{"compound": "a-In–Ga–Zn–O with cation ratio In:Ga:Zn = 10:1:1", "system": "In atom (bonded to 6 O; 3.67 Å from the defect) at interstitial H (charge -1; as a hydroxyl; nearest metals In at 2.6 Å, In at 2.6 Å, In at 2.8 Å, In at 2.9 Å and Zn at 2.9 Å)", "method": "r2SCAN", "remark": "not checked against measurements; a learned potential made the glass; metals trap two of the electrons, and in HSE06 such forms are almost never as stable as charge +1; includes a lasting rearrangement of the glass; without the cell's charged background, about 0.2 eV higher per unit of positive charge; with the core hole its sign may differ", "initial-state contribution to the In 1s binding energy shift from the average over In atoms in the defect-free film [eV]": -0.27, "In 1s BE shift (initial state only, same atom, defective minus pristine) [eV]": -0.20}
{"compound": "amorphous In-Zn oxide (In:Zn = 5:1)", "system": "In atom (bonded to 4 O and 1 H; to 4 O without the defect; 1.94 Å from the defect) at interstitial H (charge -1; as H on metal; nearest metals In at 1.8 Å, In at 1.9 Å, In at 2.1 Å, Zn at 3.1 Å and In at 3.4 Å)", "method": "r2SCAN", "remark": "not checked against measurements; a learned potential made the glass; the structure isn't a minimum in HSE06; usually not the lowest form at this charge; without the cell's charged background, about 0.2 eV higher per unit of positive charge; with the core hole its sign may differ", "initial-state contribution to the In 1s binding energy shift from the average over In atoms in the defect-free film [eV]": 0.02, "In 1s BE shift (initial state only, same atom, defective minus pristine) [eV]": -0.33}
{"compound": "indium zinc oxide (amorphous, 2 In per 1 Zn)", "system": "In atom (bonded to 5 O; 3.40 Å from the defect) at interstitial H (charge +1; as a hydroxyl; nearest metals In at 2.7 Å, In at 2.8 Å, Zn at 2.8 Å, In at 2.9 Å and In at 3.1 Å)", "method": "r2SCAN", "remark": "not checked against measurements; a learned potential made the glass; without the cell's charged background, about 0.2 eV higher per unit of positive charge; with the core hole its sign may differ", "initial-state contribution to the In 1s binding energy shift from the average over In atoms in the defect-free film [eV]": 0.34, "In 1s BE shift (initial state only, same atom, defective minus pristine) [eV]": 0.10}
{"compound": "indium zinc oxide (amorphous, 1 In per 3 Zn)", "system": "In atom (bonded to 5 O; to 6 O without the defect; 3.61 Å from the defect) at an O vacancy with one H 3.5 Å away (charge -1; as H on metal; the missing O was bonded to 1 In and 3 Zn; the metals nearest to the vacant site are Zn at 1.5 Å, Zn at 2.0 Å, Zn at 2.1 Å, In at 2.1 Å and In at 3.5 Å)", "method": "r2SCAN", "remark": "not checked against measurements; a learned potential made the glass; it may ionize in a larger cell; metals trap two of the electrons, and in HSE06 such forms are almost never as stable as charge +1; without the cell's charged background, about 0.2 eV higher per unit of positive charge; with the core hole its sign may differ", "initial-state contribution to the In 1s binding energy shift from the average over In atoms in the defect-free film [eV]": -0.29, "In 1s BE shift (initial state only, same atom, defective minus pristine) [eV]": 0.10}
{"compound": "a-In–Ga–Zn–O with cation ratio In:Ga:Zn = 2:1:3", "system": "In atom (with a share of the trapped electrons; neighbours O at 2.05, 2.15, 2.39 and 2.60 Å; nearest metal Zn at 2.55 Å; 3.89 Å from the defect) at an O vacancy holding one H (charge -1; as H on metal; the missing O was bonded to 3 In and 1 Zn; nearest metals In at 2.0 Å, Zn at 2.4 Å, In at 2.4 Å, In at 2.5 Å and Zn at 2.9 Å)", "method": "r2SCAN", "remark": "not checked against measurements; a learned potential made the glass; metals trap two of the electrons, and in HSE06 such forms are almost never as stable as charge +1; includes a lasting rearrangement of the glass; without the cell's charged background, about 0.2 eV higher per unit of positive charge; with the core hole its sign may differ", "initial-state contribution to the In 1s binding energy shift from the average over In atoms in the defect-free film [eV]": 0.48, "In 1s BE shift (initial state only, same atom, defective minus pristine) [eV]": 0.37}
{"compound": "a-In–Ga–Zn–O with cation ratio In:Ga:Zn = 5:1:6", "system": "In atom (bonded to 5 O; 3.78 Å from the defect) at an O vacancy holding one H (charge -1; as H on metal; the missing O was bonded to 2 In and 2 Zn; nearest metals Zn at 2.0 Å, In at 2.0 Å, Zn at 2.2 Å, In at 2.4 Å and Zn at 3.1 Å)", "method": "r2SCAN", "remark": "not checked against measurements; a learned potential made the glass; it may ionize in a larger cell; metals trap two of the electrons, and in HSE06 such forms are almost never as stable as charge +1; without the cell's charged background, about 0.2 eV higher per unit of positive charge; with the core hole its sign may differ", "initial-state contribution to the In 1s binding energy shift from the average over In atoms in the defect-free film [eV]": -0.29, "In 1s BE shift (initial state only, same atom, defective minus pristine) [eV]": 0.02}
{"compound": "amorphous In-Ga-Zn oxide (In:Ga:Zn = 1:4:1)", "system": "In atom (bonded to 6 O; 3.10 Å from the defect) at interstitial H (charge -1; as a hydroxyl; nearest metals Ga at 2.3 Å, Ga at 2.5 Å, Ga at 2.5 Å, Ga at 2.6 Å and Ga at 2.7 Å)", "method": "r2SCAN", "remark": "not checked against measurements; a learned potential made the glass; it may ionize in a larger cell; metals trap two of the electrons, and in HSE06 such forms are almost never as stable as charge +1; without the cell's charged background, about 0.2 eV higher per unit of positive charge; with the core hole its sign may differ", "initial-state contribution to the In 1s binding energy shift from the average over In atoms in the defect-free film [eV]": 0.45, "In 1s BE shift (initial state only, same atom, defective minus pristine) [eV]": 0.02}
{"compound": "a-In–Ga–Zn–O with cation ratio In:Ga:Zn = 2:3:1", "system": "In atom (bonded to 5 O; 2.20 Å from the defect) at an O vacancy (charge +2; the missing O was bonded to 3 In; nearest metals In at 2.2 Å, In at 2.4 Å, In at 2.7 Å, Ga at 2.8 Å and Zn at 3.3 Å)", "method": "r2SCAN", "remark": "not checked against measurements; a learned potential made the glass; without the cell's charged background, about 0.2 eV higher per unit of positive charge; with the core hole its sign may differ", "initial-state contribution to the In 1s binding energy shift from the average over In atoms in the defect-free film [eV]": 0.29, "In 1s BE shift (initial state only, same atom, defective minus pristine) [eV]": 0.57}
{"compound": "a-In–Ga–Zn–O with cation ratio In:Ga:Zn = 4:1:1", "system": "In atom (bonded to 6 O; to 5 O without the defect; 3.60 Å from the defect) at interstitial H (charge -1; as H on metal; nearest metals Zn at 1.7 Å, In at 1.9 Å, In at 3.1 Å, Zn at 3.2 Å and In at 3.2 Å)", "method": "r2SCAN", "remark": "not checked against measurements; a learned potential made the glass; usually not the lowest form at this charge; without the cell's charged background, about 0.2 eV higher per unit of positive charge; with the core hole its sign may differ", "initial-state contribution to the In 1s binding energy shift from the average over In atoms in the defect-free film [eV]": 0.27, "In 1s BE shift (initial state only, same atom, defective minus pristine) [eV]": 0.17}
{"compound": "a-In–Ga–Zn–O with cation ratio In:Ga:Zn = 3:1:1", "system": "In atom (bonded to 6 O; to 5 O without the defect; 2.45 Å from the defect) at interstitial H (charge -1; as a hydroxyl; nearest metals Zn at 2.3 Å, In at 2.4 Å, In at 2.5 Å, In at 3.0 Å and In at 3.2 Å)", "method": "r2SCAN", "remark": "not checked against measurements; a learned potential made the glass; it may ionize in a larger cell; metals trap two of the electrons, and in HSE06 such forms are almost never as stable as charge +1; without the cell's charged background, about 0.2 eV higher per unit of positive charge; with the core hole its sign may differ", "initial-state contribution to the In 1s binding energy shift from the average over In atoms in the defect-free film [eV]": -0.30, "In 1s BE shift (initial state only, same atom, defective minus pristine) [eV]": -0.24}
{"compound": "amorphous In-Ga oxide (In:Ga = 2:1)", "system": "In atom (with a share of the trapped electrons; neighbours O at 2.15, 2.15, 2.23, 2.25 and 2.33 Å; nearest metal In at 3.07 Å; 2.63 Å from the defect) at interstitial H (charge -1; as a hydroxyl; nearest metals In at 2.6 Å, In at 2.6 Å, Ga at 2.8 Å, Ga at 2.9 Å and In at 2.9 Å)", "method": "r2SCAN", "remark": "not checked against measurements; a learned potential made the glass; it may ionize in a larger cell; metals trap two of the electrons, and in HSE06 such forms are almost never as stable as charge +1; includes a lasting rearrangement of the glass; without the cell's charged background, about 0.2 eV higher per unit of positive charge; with the core hole its sign may differ", "initial-state contribution to the In 1s binding energy shift from the average over In atoms in the defect-free film [eV]": 0.07, "In 1s BE shift (initial state only, same atom, defective minus pristine) [eV]": 0.55}
{"compound": "a-In–Ga–Zn–O with cation ratio In:Ga:Zn = 1:2:1", "system": "In atom (with a share of the trapped electrons; neighbours O at 2.18, 2.20, 2.30 and 2.38 Å; nearest metal Ga at 2.70 Å; 1.98 Å from the defect) at an O vacancy (charge 0; the missing O was bonded to 1 In and 3 Ga; nearest metals Ga at 1.4 Å, In at 2.0 Å, Ga at 2.3 Å, Ga at 2.6 Å and Ga at 3.5 Å)", "method": "r2SCAN", "remark": "not checked against measurements; a learned potential made the glass; with the core hole its sign may differ", "initial-state contribution to the In 1s binding energy shift from the average over In atoms in the defect-free film [eV]": 0.40, "In 1s BE shift (initial state only, same atom, defective minus pristine) [eV]": -0.06}
{"compound": "amorphous In-Ga-Zn oxide (In:Ga:Zn = 3:1:2)", "system": "In atom (bonded to 6 O; 3.73 Å from the defect) at an O vacancy holding one H (charge -1; as H on metal; the missing O was bonded to 3 In and 1 Ga; nearest metals In at 2.0 Å, Ga at 2.1 Å, In at 2.2 Å, In at 2.2 Å and Zn at 3.3 Å)", "method": "r2SCAN", "remark": "not checked against measurements; a learned potential made the glass; it may ionize in a larger cell; metals trap two of the electrons, and in HSE06 such forms are almost never as stable as charge +1; without the cell's charged background, about 0.2 eV higher per unit of positive charge; with the core hole its sign may differ", "initial-state contribution to the In 1s binding energy shift from the average over In atoms in the defect-free film [eV]": -0.11, "In 1s BE shift (initial state only, same atom, defective minus pristine) [eV]": -0.06}
{"compound": "a-In–Ga–Zn–O with cation ratio In:Ga:Zn = 3:2:1", "system": "In atom (neighbours O at 2.05, 2.07, 2.14, 2.16 and 2.28 Å; nearest metal Ga at 2.85 Å; 2.43 Å from the defect) at an O vacancy (charge +2; the missing O was bonded to 4 In; nearest metals In at 2.4 Å, In at 2.4 Å, In at 2.6 Å, In at 2.7 Å and Ga at 3.3 Å)", "method": "r2SCAN", "remark": "not checked against measurements; a learned potential made the glass; includes a lasting rearrangement of the glass; without the cell's charged background, about 0.2 eV higher per unit of positive charge; with the core hole its sign may differ", "initial-state contribution to the In 1s binding energy shift from the average over In atoms in the defect-free film [eV]": 0.45, "In 1s BE shift (initial state only, same atom, defective minus pristine) [eV]": 0.27}
{"compound": "indium zinc oxide (amorphous, 1 In per 1 Zn)", "system": "In atom (bonded to 5 O; 3.75 Å from the defect) at an O vacancy holding one H (charge +1; as H on metal; the missing O was bonded to 1 In and 3 Zn; nearest metals In at 1.8 Å, Zn at 2.1 Å, Zn at 2.3 Å, Zn at 3.1 Å and Zn at 3.3 Å)", "method": "r2SCAN", "remark": "not checked against measurements; a learned potential made the glass; includes a lasting rearrangement of the glass; without the cell's charged background, about 0.2 eV higher per unit of positive charge; with the core hole its sign may differ", "initial-state contribution to the In 1s binding energy shift from the average over In atoms in the defect-free film [eV]": 0.40, "In 1s BE shift (initial state only, same atom, defective minus pristine) [eV]": 0.02}
{"compound": "In2O3 in the amorphous state", "system": "In atom (bonded to 5 O; 3.11 Å from the defect) at an O vacancy holding one H (charge +1; as H on metal; the missing O was bonded to 3 In; nearest metals In at 2.1 Å, In at 2.2 Å, In at 2.3 Å, In at 3.1 Å and In at 3.2 Å)", "method": "r2SCAN", "remark": "not checked against measurements; a learned potential made the glass; without the cell's charged background, about 0.2 eV higher per unit of positive charge; with the core hole its sign may differ", "initial-state contribution to the In 1s binding energy shift from the average over In atoms in the defect-free film [eV]": 0.36, "In 1s BE shift (initial state only, same atom, defective minus pristine) [eV]": 0.03}
{"compound": "a-In–Ga–Zn–O with cation ratio In:Ga:Zn = 1:1:4", "system": "In atom (bonded to 5 O; to 6 O without the defect; 2.78 Å from the defect) at an O vacancy holding two H (charge 0; as two H on metals; the missing O was bonded to 2 In and 2 Zn; nearest metals In at 2.0 Å, Zn at 2.1 Å, Zn at 2.2 Å, In at 2.9 Å and Ga at 3.1 Å)", "method": "r2SCAN", "remark": "not checked against measurements; a learned potential made the glass; with the core hole its sign may differ", "initial-state contribution to the In 1s binding energy shift from the average over In atoms in the defect-free film [eV]": 0.07, "In 1s BE shift (initial state only, same atom, defective minus pristine) [eV]": 0.27}
{"compound": "a-In–Ga–Zn–O with cation ratio In:Ga:Zn = 2:1:2", "system": "In atom (bonded to 5 O; 2.93 Å from the defect) at an O vacancy holding two H (charge 0; as two H on metals; the missing O was bonded to 2 In and 1 Zn; nearest metals Zn at 2.0 Å, In at 2.1 Å, Zn at 2.9 Å, In at 3.1 Å and Zn at 3.4 Å)", "method": "r2SCAN", "remark": "not checked against measurements; a learned potential made the glass; includes a lasting rearrangement of the glass; with the core hole its sign may differ", "initial-state contribution to the In 1s binding energy shift from the average over In atoms in the defect-free film [eV]": 0.01, "In 1s BE shift (initial state only, same atom, defective minus pristine) [eV]": -0.15}
{"compound": "amorphous In-Ga-Zn oxide (In:Ga:Zn = 5:1:3)", "system": "In atom (with a share of the trapped electrons; neighbours O at 2.11, 2.34, 2.43 and 2.64 Å; nearest metal In at 2.97 Å; 1.62 Å from the defect) at an O vacancy holding one H (charge -1; as H on metal; the missing O was bonded to 3 In and 1 Zn; nearest metals In at 1.6 Å, In at 2.0 Å, Zn at 2.1 Å, In at 2.7 Å and In at 3.4 Å)", "method": "r2SCAN", "remark": "not checked against measurements; a learned potential made the glass; it may ionize in a larger cell; metals trap two of the electrons, and in HSE06 such forms are almost never as stable as charge +1; without the cell's charged background, about 0.2 eV higher per unit of positive charge; with the core hole its sign may differ", "initial-state contribution to the In 1s binding energy shift from the average over In atoms in the defect-free film [eV]": 0.71, "In 1s BE shift (initial state only, same atom, defective minus pristine) [eV]": 0.37}
{"compound": "amorphous In-Ga oxide (In:Ga = 1:1)", "system": "In atom (bonded to 5 O; 2.87 Å from the defect) at an O vacancy (charge 0; the missing O was bonded to 2 In and 2 Ga; nearest metals In at 2.0 Å, Ga at 2.0 Å, Ga at 2.4 Å, In at 2.9 Å and In at 3.4 Å)", "method": "r2SCAN", "remark": "not checked against measurements; a learned potential made the glass; with the core hole its sign may differ", "initial-state contribution to the In 1s binding energy shift from the average over In atoms in the defect-free film [eV]": -0.12, "In 1s BE shift (initial state only, same atom, defective minus pristine) [eV]": -0.02}
{"compound": "low-density a-InGaZnO4 model with ρ = 5.53 g·cm⁻³", "system": "In atom (bonded to 4 O; to 5 O without the defect; 2.79 Å from the defect) at an O vacancy holding two H (charge 0; as two H on metals; the missing O was bonded to 3 In and 1 Ga; nearest metals Ga at 1.9 Å, In at 2.3 Å, In at 2.4 Å, In at 2.8 Å and Zn at 3.3 Å)", "method": "r2SCAN", "remark": "not checked against measurements; a learned potential made the glass; includes a lasting rearrangement of the glass; with the core hole its sign may differ", "initial-state contribution to the In 1s binding energy shift from the average over In atoms in the defect-free film [eV]": 0.22, "In 1s BE shift (initial state only, same atom, defective minus pristine) [eV]": 0.10}
{"compound": "indium zinc oxide (amorphous, 1 In per 2 Zn)", "system": "In atom (bonded to 5 O; to 6 O without the defect; 2.22 Å from the defect) at an O vacancy (charge 0; the missing O was bonded to 1 In and 3 Zn; nearest metals Zn at 1.7 Å, Zn at 1.8 Å, In at 2.2 Å, Zn at 2.7 Å and In at 3.0 Å)", "method": "r2SCAN", "remark": "not checked against measurements; a learned potential made the glass; it may ionize in a larger cell; includes a lasting rearrangement of the glass; with the core hole its sign may differ", "initial-state contribution to the In 1s binding energy shift from the average over In atoms in the defect-free film [eV]": 0.28, "In 1s BE shift (initial state only, same atom, defective minus pristine) [eV]": 0.26}
{"compound": "amorphous In-Ga oxide (In:Ga = 3:1)", "system": "In atom (bonded to 6 O; 3.59 Å from the defect) at an O vacancy with one H 2.3 Å away (charge -1; as H on metal; the missing O was bonded to 4 In; the metals nearest to the vacant site are Ga at 1.6 Å, In at 2.2 Å, In at 2.3 Å, In at 2.6 Å and In at 3.7 Å)", "method": "r2SCAN", "remark": "not checked against measurements; a learned potential made the glass; it may ionize in a larger cell; metals trap two of the electrons, and in HSE06 such forms are almost never as stable as charge +1; without the cell's charged background, about 0.2 eV higher per unit of positive charge; with the core hole its sign may differ", "initial-state contribution to the In 1s binding energy shift from the average over In atoms in the defect-free film [eV]": 0.33, "In 1s BE shift (initial state only, same atom, defective minus pristine) [eV]": 0.13}
{"compound": "amorphous In-Ga oxide (In:Ga = 1:2)", "system": "In atom (bonded to 6 O; 3.62 Å from the defect) at an O vacancy (charge +2; the missing O was bonded to 1 In and 2 Ga; nearest metals In at 2.4 Å, Ga at 2.5 Å, Ga at 2.6 Å, Ga at 2.8 Å and Ga at 3.2 Å)", "method": "r2SCAN", "remark": "not checked against measurements; a learned potential made the glass; includes a lasting rearrangement of the glass; without the cell's charged background, about 0.2 eV higher per unit of positive charge; with the core hole its sign may differ", "initial-state contribution to the In 1s binding energy shift from the average over In atoms in the defect-free film [eV]": -0.13, "In 1s BE shift (initial state only, same atom, defective minus pristine) [eV]": -0.11}
{"compound": "amorphous In-Ga-Zn oxide (In:Ga:Zn = 1:1:2)", "system": "In atom (with a share of the trapped electrons; neighbours O at 2.14, 2.24, 2.25 and 2.50 Å; nearest metal Zn at 2.92 Å; 3.23 Å from the defect) at interstitial H (charge -1; as a hydroxyl; nearest metals Zn at 2.4 Å, Zn at 2.5 Å, Zn at 2.5 Å, Ga at 2.5 Å and Zn at 2.9 Å)", "method": "r2SCAN", "remark": "not checked against measurements; a learned potential made the glass; it may ionize in a larger cell; metals trap two of the electrons, and in HSE06 such forms are almost never as stable as charge +1; without the cell's charged background, about 0.2 eV higher per unit of positive charge; with the core hole its sign may differ", "initial-state contribution to the In 1s binding energy shift from the average over In atoms in the defect-free film [eV]": 0.00, "In 1s BE shift (initial state only, same atom, defective minus pristine) [eV]": 0.08}